First-principles data

| compound | space group | method | incompressibility [GPa] |
|---|---|---|---|
| MgZn5CdS7 | Cm, No. 8 | DFT (PBEsol) | 72 |